Computed values

1. (Li, Ti)-codoped AlN in the rocksalt structure (4.17% and 8.33% of cation sites, respectively), σ = 0, single SQS configuration, Al<sub>42</sub>Ti<sub>4</sub>Li<sub>2</sub>N<sub>48</sub>: r2SCAN+rVV10 effective coordination number of N 5.9, mean bond length of N 2.026 Å
2. rock salt GaN with Mg on 8.33% of the cation sites and Nb on 4.17% of the cation sites, stress-free, one quasi-random Ga42Mg4Nb2N48 cell: r2SCAN+rVV10 effective coordination number of N 5.9, mean bond length of N 2.111 Å
3. wurtzite AlN alloyed with Zn and Zr at 16.7% and 16.7% of the cation sites, respectively, (0001)-oriented film at -3% biaxial strain, single Al<sub>32</sub>Zn<sub>8</sub>Zr<sub>8</sub>N<sub>48</sub> special quasirandom structure: r2SCAN+rVV10 effective coordination number of N 3.8, mean bond length of N 1.914 Å
4. ZB GaN containing 25% magnesium and 25% hafnium (cation basis), σ = 0, single SQS configuration, Ga<sub>24</sub>Mg<sub>12</sub>Hf<sub>12</sub>N<sub>48</sub>: r2SCAN+rVV10 effective coordination number of N 3.9, mean bond length of N 2.008 Å
5. wurtzite AlN alloyed with Zn and Si at 16.7% and 16.7% of the cation sites, respectively, σ = 0, single SQS configuration, Al<sub>32</sub>Zn<sub>8</sub>Si<sub>8</sub>N<sub>48</sub>: r2SCAN+rVV10 effective coordination number of N 3.7, mean bond length of N 1.867 Å
6. AlN in the flat-layer P6_3/mmc-type hexagonal structure (planarity imposed), with Zn on 16.7% and V on 8.33% of cation sites, σ = 0, single SQS configuration, Al<sub>36</sub>Zn<sub>8</sub>V<sub>4</sub>N<sub>48</sub>: r2SCAN+rVV10 effective coordination number of N 4.4, mean bond length of N 1.951 Å
7. layered hexagonal (held flat) AlN with Mg on 12.5% of the cation sites and Hf on 12.5% of the cation sites, stress-free, one quasi-random Al36Mg6Hf6N48 cell: r2SCAN+rVV10 effective coordination number of N 4.5, mean bond length of N 1.985 Å
8. rock salt AlN with Ca on 33.3% of the cation sites and Ta on 16.7% of the cation sites, stress-free, one quasi-random Al24Ca16Ta8N48 cell: r2SCAN+rVV10 effective coordination number of N 3.9, mean bond length of N 2.059 Å
9. wurtzite GaN alloyed with Zn and Sn at 8.33% and 8.33% of the cation sites, respectively, σ = 0, single SQS configuration, Ga<sub>40</sub>Zn<sub>4</sub>Sn<sub>4</sub>N<sub>48</sub>: r2SCAN+rVV10 effective coordination number of N 4.0, mean bond length of N 1.961 Å
10. wurtzite GaN alloyed with Ca and Zr at 12.5% and 12.5% of the cation sites, respectively, σ = 0, single SQS configuration, Ga<sub>36</sub>Ca<sub>6</sub>Zr<sub>6</sub>N<sub>48</sub>: r2SCAN+rVV10 effective coordination number of N 3.7, mean bond length of N 1.983 Å
11. wurtzite Al0.75Sc0.25N with Si on 12.5% of the cation sites and compensating vacancies on 4.17% of the cation sites, stress-free, one quasi-random Al28Sc12Si6N48 cell: r2SCAN+rVV10 effective coordination number of N 3.4, mean bond length of N 1.892 Å
12. wurtzite GaN alloyed with Mg and Sn at 8.33% and 8.33% of the cation sites, respectively, σ = 0, single SQS configuration, Ga<sub>40</sub>Mg<sub>4</sub>Sn<sub>4</sub>N<sub>48</sub>: r2SCAN+rVV10 effective coordination number of N 3.9, mean bond length of N 1.963 Å
13. AlN in the flat-layer P6_3/mmc-type hexagonal structure (planarity imposed), with Zn on 12.5% and Mo on 4.17% of cation sites, σ = 0, single SQS configuration, Al<sub>40</sub>Zn<sub>6</sub>Mo<sub>2</sub>N<sub>48</sub>: r2SCAN+rVV10 effective coordination number of N 4.4, mean bond length of N 1.949 Å
14. ZB AlN containing 8.33% magnesium and 8.33% hafnium (cation basis), σ = 0, single SQS configuration, Al<sub>40</sub>Mg<sub>4</sub>Hf<sub>4</sub>N<sub>48</sub>: r2SCAN+rVV10 effective coordination number of N 3.9, mean bond length of N 1.915 Å
15. AlN in the flat-layer P6_3/mmc-type hexagonal structure (planarity imposed), with Ca on 8.33% and Si on 8.33% of cation sites, on a wurtzite-phase (0001) template at 0% epitaxial strain, single quasirandom Al<sub>40</sub>Ca<sub>4</sub>Si<sub>4</sub>N<sub>48</sub> supercell: r2SCAN+rVV10 effective coordination number of N 3.3, mean bond length of N 1.823 Å
16. ZB GaN containing 25% magnesium and 25% zirconium (cation basis), σ = 0, single SQS configuration, Ga<sub>24</sub>Mg<sub>12</sub>Zr<sub>12</sub>N<sub>48</sub>: r2SCAN+rVV10 effective coordination number of N 3.9, mean bond length of N 2.014 Å
17. wurtzite AlN with Mg on 8.33% of the cation sites and Zr on 8.33% of the cation sites, (0001) film at 0% biaxial strain, one quasi-random Al40Mg4Zr4N48 cell: r2SCAN+rVV10 effective coordination number of N 3.9, mean bond length of N 1.915 Å
18. AlN in the flat-layer P6_3/mmc-type hexagonal structure (planarity imposed), with Zn on 8.33% and Si on 8.33% of cation sites, on a wurtzite-phase (0001) template at +1% epitaxial strain, single quasirandom Al<sub>40</sub>Zn<sub>4</sub>Si<sub>4</sub>N<sub>48</sub> supercell: r2SCAN+rVV10 effective coordination number of N 3.6, mean bond length of N 1.838 Å
19. wurtzite GaN alloyed with Li and Si at 4.17% and 8.33% of the cation sites, respectively, σ = 0, single SQS configuration, Ga<sub>42</sub>Si<sub>4</sub>Li<sub>2</sub>N<sub>48</sub>: r2SCAN+rVV10 effective coordination number of N 3.9, mean bond length of N 1.920 Å
20. wurtzite AlN alloyed with Ca and Ti at 8.33% and 8.33% of the cation sites, respectively, (0001)-oriented film at +1% biaxial strain, single Al<sub>40</sub>Ca<sub>4</sub>Ti<sub>4</sub>N<sub>48</sub> special quasirandom structure: r2SCAN+rVV10 effective coordination number of N 3.7, mean bond length of N 1.913 Å
21. wurtzite GaN alloyed with Li and Si at 8.33% and 16.7% of the cation sites, respectively, σ = 0, single SQS configuration, Ga<sub>36</sub>Si<sub>8</sub>Li<sub>4</sub>N<sub>48</sub>: r2SCAN+rVV10 effective coordination number of N 3.7, mean bond length of N 1.897 Å
22. (Mg, Mo)-codoped AlN in the rocksalt structure (12.5% and 4.17% of cation sites, respectively), σ = 0, single SQS configuration, Al<sub>40</sub>Mg<sub>6</sub>Mo<sub>2</sub>N<sub>48</sub>: r2SCAN+rVV10 effective coordination number of N 5.8, mean bond length of N 2.036 Å
23. zinc-blende Al<sub>0.67</sub>Sc<sub>0.33</sub>N co-doped with 8.33% Be on the cation sublattice and 8.33% O on the anion sublattice, σ = 0, single SQS configuration, Al<sub>28</sub>Sc<sub>16</sub>Be<sub>4</sub>N<sub>44</sub>O<sub>4</sub>: r2SCAN+rVV10 effective coordination number of N 3.7, mean bond length of N 1.924 Å, effective coordination number of O 2.5, mean bond length of O 1.816 Å
24. planar-constrained hexagonal h-Al<sub>0.75</sub>Sc<sub>0.25</sub>N with 33.3% of the cations replaced by Ga, σ = 0, single SQS configuration, Al<sub>20</sub>Ga<sub>16</sub>Sc<sub>12</sub>N<sub>48</sub>: r2SCAN+rVV10 effective coordination number of N 4.4, mean bond length of N 2.008 Å